DFT results

Task: estimate the r2SCAN result for Sc2Sn2O7 (C2/m).
Answer: ΔE_f -2.60 eV/atom

Q: What does r2SCAN give for SiTeS (C2/m)?
A: The ΔE_f is -0.40 eV/atom.

Task: estimate the r2SCAN result for TiTaC2 (R-3m).
Answer: ΔE_f -0.90 eV/atom

Q: What does r2SCAN give for Cs2SiB4O9 (C2)?
A: The ΔE_f is -2.67 eV/atom.